Computed values

When Cu2In in I4/mmm, tetragonal is calculated with DFT-LDA (remark: doubtful: it includes the strain energy of another functional's geometry), the energy relative to the Fd-3m structure is 64.98 meV/atom.